Computed values

| compound | system | method | remark | result |
|---|---|---|---|---|
| (111) surface of aluminum, initially bare, with 7.3 oxygen atoms added per square nanometer | recoil ejection of Al from the surface, kick along the outward normal to the Al atom, which has 8 Al-Al and 2 Al-O bonds to the surface and lies 0.70 Å below the highest atom, 0.83 nm² cell at 0 K | RPBE on r2SCAN geometries | the same calculation in r2SCAN missed its lab check on differences between elements' cohesive energies | energy cost of removing a neutral aluminum atom with all atomic positions fixed 5.27 eV |
| fluorinated (0001) surface of α-Al2O3 with 15.3 bridging F per nm² | recoil ejection of F from the surface, kick 50° from the outward normal at a random open azimuth to the F atom, which has 2 F-Al bonds to the surface and is outermost, 1.37 nm² cell at 0 K | PBEsol on r2SCAN geometries | not checked against measurements | energy cost of removing a neutral fluorine atom with all atomic positions fixed 7.97 eV |
| Si(111), with one Cl on each top Si atom | recoil ejection of Cl from the surface, kick 50° from the outward normal at a random open azimuth to the Cl atom, which has 1 Cl-Si bond to the surface and is outermost, 1.15 nm² cell at 0 K | HSE06 on r2SCAN geometries | the same calculation in r2SCAN missed its lab check on differences between elements' cohesive energies | energy cost of removing a neutral chlorine atom with all atomic positions fixed 3.99 eV |
| reconstructed a-InGaZnO4 surface with OH, where Br has displaced OH at 3.4 per square nanometre | recoil ejection of Zn from the surface, kick along the outward normal to the Zn atom, which has 3 Zn-O and 1 Zn-Br bonds to the surface and lies 1.80 Å below the highest atom, 1.16 nm² cell at 0 K | RPBE on r2SCAN geometries | not checked against measurements; a learned potential made the glass | energy cost of removing a neutral zinc atom with all atomic positions fixed 5.66 eV |
| initially bare Mo(100), then modified (added F: 15.2 per nm²) | recoil ejection of MoF3 from the surface, kick along the outward normal to the group MoF3 as a whole with ligands that it shared with its neighbours, which has 9 Mo-Mo and 3 F-Mo bonds to the surface and whose Mo lies 1.35 Å below the highest atom, 0.79 nm² cell at 0 K | RPBE on r2SCAN geometries | the same calculation in r2SCAN missed its lab check on differences between elements' cohesive energies | E_removal (neutral MoF3 to infinite separation, unrelaxed) 6.62 eV |
| Cu(100), with half a layer of Cl in fourfold hollows (c(2×2)) | recoil ejection of CuCl from the surface, kick along the outward normal to the group CuCl as a whole with ligands that it shared with its neighbours, which has 8 Cu-Cu, 1 Cu-Cl and 3 Cl-Cu bonds to the surface and whose Cu lies 1.66 Å below the highest atom, 1.01 nm² cell at 0 K | RPBE on r2SCAN geometries | the same calculation in r2SCAN missed its lab check on differences between elements' cohesive energies | E_removal (neutral CuCl to infinite separation, unrelaxed) 2.75 eV |
| Si0.5Ge0.5(100)(2×1) with one H at each end of every dimer, after taking up 4.9 × 10¹⁴ HF/cm² | recoil ejection of SiF3 from the surface, kick along the outward normal to the group SiF3 as a whole, which has 1 Si-Ge bond to the surface and whose Si lies 1.44 Å below the highest atom, 1.22 nm² cell at 0 K | RPBE on r2SCAN geometries | not checked against measurements | E_removal (neutral SiF3 to infinite separation, unrelaxed) 2.78 eV |
| β-Si3N4(0001) slab carrying 6.0 OH and 6.0 NH per square nanometer | recoil ejection of H from the surface, kick along the outward normal to the H atom, which has 1 H-N bond to the surface and lies 0.69 Å below the highest atom, 1.50 nm² cell at 0 K | PBEsol on r2SCAN geometries | not checked against measurements | energy cost of removing a neutral hydrogen atom with all atomic positions fixed 5.01 eV |
| initially bare Ge(100), with buckled dimers (p(2×2)), then modified (added F: 6.3 per nm²) | recoil ejection of F from the surface, kick along the outward normal to the F atom, which has 1 F-Ge bond to the surface and is outermost, 1.28 nm² cell at 0 K | RPBE on r2SCAN geometries | the same calculation in r2SCAN missed its lab check on differences between elements' cohesive energies | energy cost of removing a neutral fluorine atom with all atomic positions fixed 4.46 eV |
| reconstructed bare monoclinic HfO2(001) with O then replaced by 2 F at 11.4 per nm² | recoil ejection of HfF from the surface, kick along the outward normal to the group HfF as a whole with ligands that it shared with its neighbours, which has 3 Hf-O, 3 Hf-F and 1 F-Hf bonds to the surface and whose Hf lies 1.41 Å below the highest atom, 1.06 nm² cell at 0 K | HSE06 on r2SCAN geometries | not checked against measurements | E_removal (neutral HfF to infinite separation, unrelaxed) 22.79 eV |
| initially bare TiN(100), then modified (N replaced by O: 5.6 per nm²) | recoil ejection of TiO from the surface, kick along the outward normal to the group TiO as a whole with ligands that it shared with its neighbours, which has 3 Ti-N, 1 Ti-O and 4 O-Ti bonds to the surface and whose Ti lies 0.27 Å below the highest atom, 0.71 nm² cell at 0 K | RPBE on r2SCAN geometries | not checked against measurements | E_removal (neutral TiO to infinite separation, unrelaxed) 10.16 eV |
| (110) surface of tungsten, initially bare, with 21.2 hydrogen atoms added per square nanometer | recoil ejection of H from the surface, kick along the outward normal to the H atom, which has 2 H-W bonds to the surface and is outermost, 0.85 nm² cell at 0 K | RPBE on r2SCAN geometries | the same calculation in r2SCAN missed its lab check on differences between elements' cohesive energies | energy cost of removing a neutral hydrogen atom with all atomic positions fixed 2.64 eV |
| fluorinated (-111) surface of monoclinic ZrO2 with 18.0 fluorine atoms per square nanometer | recoil ejection of F from the surface, kick 25° from the outward normal at a random open azimuth to the F atom, which has 1 F-Zr bond to the surface and is outermost, 1.33 nm² cell at 0 K | HSE06 on r2SCAN geometries | not checked against measurements | energy cost of removing a neutral fluorine atom with all atomic positions fixed 6.37 eV |
| initially bare MgO(100), with O replaced by 2 F at 2.8 per nm² | recoil ejection of Mg from the surface, kick along the outward normal to the Mg atom, which has 4 Mg-F bonds to the surface and is outermost, 1.41 nm² cell at 0 K | HSE06 on r2SCAN geometries | not checked against measurements | energy cost of removing a neutral magnesium atom with all atomic positions fixed 14.46 eV |
| amorphous Si2N2O with 1.7 NH2, 3.4 OH and 3.4 NH per nm² | recoil ejection of Si(OH) from the surface, kick along the outward normal to the group Si(OH) as a whole, which has 1 Si-O and 2 Si-N bonds to the surface and whose Si lies 2.26 Å below the highest atom, 1.18 nm² cell at 0 K | HSE06 on r2SCAN geometries | not checked against measurements; a learned potential made the glass | E_removal (neutral Si(OH) to infinite separation, unrelaxed) 13.80 eV |
| α-cristobalite SiO2(101) with a single-silanol density of 4.9 nm⁻², plus 3.7 HCl/nm² | recoil ejection of H from the surface, kick along the outward normal to the H atom and not to its ligands, which has 1 H-Cl bond to the surface or its ligands and lies 0.40 Å below the highest atom, 1.63 nm² cell at 0 K | PBEsol on r2SCAN geometries | not checked against measurements | energy cost of removing a neutral hydrogen atom with all atomic positions fixed 4.58 eV |
| bare cubic TaN(100) | recoil ejection of N from the surface, kick 50° from the outward normal at a random open azimuth to the N atom, which has 5 N-Ta bonds to the surface and is outermost, 0.77 nm² cell at 0 K | DFT (r2SCAN) | not checked against measurements; r2SCAN probably overstates the slab's magnetism | energy cost of removing a neutral nitrogen atom with all atomic positions fixed 7.42 eV |
| GaN(0001), with H on three in four of the top Ga atoms | recoil ejection of N from the surface, kick along the outward normal to the N atom, which has 4 N-Ga bonds to the surface and lies 2.31 Å below the highest atom, 1.05 nm² cell at 0 K | r2SCAN+rVV10 on r2SCAN geometries | not checked against measurements | energy cost of removing a neutral nitrogen atom with all atomic positions fixed 8.42 eV |
| fluorinated bixbyite In2O3(111), with 3.4 bridging F per nm² | recoil ejection of F from the surface, kick along the outward normal to the F atom, which has 2 F-In bonds to the surface and is outermost, 1.78 nm² cell at 0 K | r2SCAN+rVV10 on r2SCAN geometries | not checked against measurements | energy cost of removing a neutral fluorine atom with all atomic positions fixed 5.24 eV |
| clean wurtzite ZnO(10-10) surface | recoil ejection of Zn from the surface, kick 25° from the outward normal at a random open azimuth to the Zn atom, which has 3 Zn-O bonds to the surface and lies 0.34 Å below the highest atom, 1.34 nm² cell at 0 K | PBEsol on r2SCAN geometries | not checked against measurements | energy cost of removing a neutral zinc atom with all atomic positions fixed 6.28 eV |
| AlN(0001) with 0.75 ML OH and 0.25 ML H2O on top Al sites | recoil ejection of Al(OH) from the surface, kick along the outward normal to the group Al(OH) as a whole, which has 3 Al-N bonds to the surface and whose Al lies 2.28 Å below the highest atom, 1.00 nm² cell at 0 K | PBEsol on r2SCAN geometries | not checked against measurements | E_removal (neutral Al(OH) to infinite separation, unrelaxed) 9.64 eV |